Calculated properties

At the LDA level, the (010) surface of Al2O3 (space group C2/c) (8.6 Å film) shows an ionization potential (IP) of 7.20 eV.
According to HSE06, the CrRh₂Te₄(1 1 0) surface (space group C2/m) (11.3 Å thick layer) (remark: doubtful: it includes the strain energy of another functional's geometry) has a surface energy σ of 0.71 J/m^2.
According to HISS, the Ba₂InO₃Cl(1 0 0) surface (space group P4/nmm) (4.2 Å thick layer) has an ionization potential (IP) of 6.40 eV.
According to HSE06, W at the Nb position (WNb) in half-Heusler NbCoGe (sublattice concentration 1/8) has a calculated largest spacing between adjacent energy levels near the Fermi level of 1.524 eV and a calculated occupied-unoccupied gap of 0.000 eV.
At the LDA level, the AgAuS₂(0 1 0) surface (space group C2/m) (5.4 Å thick layer) shows a density of states within about 0.2 eV of the Fermi energy of 0.800 states/eV per atom.
According to rMS-RPBEl, the MgPd₅Ag₄(1 0 1) surface (space group P4/mmm) (12.3 Å thick layer) has a calculated electronic band gap of 0.00 eV.
At the HISS level, a neutral Zn-on-Hg antisite (ZnHg) (site 2 of 3) in CdHg₃Zn₃Te₇ (space group R3m) (cell size N_atoms = 42) shows a calculated largest spacing between adjacent energy levels near the Fermi level of 1.156 eV and a calculated occupied-unoccupied gap of 1.156 eV.
According to HSE06, the MgZr₂Ti(1 1 0) surface (space group P4/mmm) (8.5 Å thick layer) has a calculated electronic band gap of 0.00 eV.
At the LDA level, the TaGeSb(1 0 0) surface (space group P4/nmm) (7.4 Å thick layer) shows a density of states within about 0.2 eV of the Fermi energy of 0.802 states/eV per atom.
According to LDA, CsRbLi₂Br₄ (space group Imm2) has a calculated electronic band gap of 4.07 eV.
At the r2SCAN level, the Hf₆GaBi₂(101̄0) surface (space group P6̄2m) (19.7 Å thick layer) shows a workfunction of 3.82 eV.
At the WC level, PbGe₃SSe₃ (space group Cm) shows a volume per atom of 22.9 A^3/atom.
According to r2SCAN, the Zr₂AlN(112̄0) surface (space group R3̄m) (8.0 Å thick layer) has a surface energy σ of 1.92 J/m^2.
According to PET-OMat-S (machine-learned potential), the RhNiAl₂(1 1 0) surface (space group Fm3̄m) (16.6 Å thick layer) has a surface energy σ of 1.46 J/m^2.
At the PET-MAD-S 1.6 (machine-learned potential) level, the Ba₂La₄As₃N₂(1 0 1) surface (space group I4/mmm) (14.3 Å thick layer) shows a surface energy σ of 0.73 J/m^2.
According to r2SCAN+D3(BJ), In₂BP₃ (space group I4̄m2) has a calculated Eg^dir of 0.571 eV.